Computed values

Cr3Al3C [Fd-3m] | DFT (PBEsol) | shear modulus 121 GPa | Young's modulus 300 GPa
Co2TaGe [I4/mmm] | r2SCAN meta-GGA | shear modulus 61 GPa | Young's modulus 167 GPa
Co2NiSi [I-4m2] | r2SCAN meta-GGA | shear modulus 88 GPa | Young's modulus 234 GPa
Te2Se [P63mc] | r2SCAN+rVV10 | shear modulus 14 GPa | Young's modulus 36 GPa
ZnFe2Te4 [I-4] | r2SCAN+rVV10 | shear modulus 14 GPa | Young's modulus 37 GPa
ScMoO3 [P-1] | r2SCAN meta-GGA | shear modulus 75 GPa | Young's modulus 199 GPa
Ba3Nb2O7 [I4/mmm] | r2SCAN meta-GGA | shear modulus 70 GPa | Young's modulus 180 GPa
Zr4TaNbN6 [Pm] | r2SCAN meta-GGA | shear modulus 181 GPa | Young's modulus 447 GPa
Cr3NiSi4 [R3] | r2SCAN meta-GGA | shear modulus 111 GPa | Young's modulus 269 GPa
Fe8Rh3Pd [Immm] | r2SCAN meta-GGA | shear modulus 86 GPa | Young's modulus 226 GPa
Y6O6Te2ClF [R3m] | r2SCAN+rVV10 | shear modulus 38 GPa | Young's modulus 97 GPa
CrTa17N9 [P1] | r2SCAN meta-GGA | shear modulus 128 GPa | Young's modulus 334 GPa
MnTiN2 [P2/c] | r2SCAN meta-GGA | shear modulus 98.6 GPa | Young's modulus 253 GPa
ScHSe [P-6m2] | r2SCAN+rVV10 | shear modulus 79 GPa | Young's modulus 188 GPa
Bi2O3 [P31c] | DFT (PBEsol) | shear modulus 35 GPa | Young's modulus 84 GPa [observed: Bi2O3 (β (tetragonal)): Young's modulus = 90 GPa (490 nm film on fused quartz, (021) oriented, nanoindentation)]
epidote (Ca2FeAl2Si3O12(OH)) | r2SCAN+U | shear modulus 65 GPa | Young's modulus 165 GPa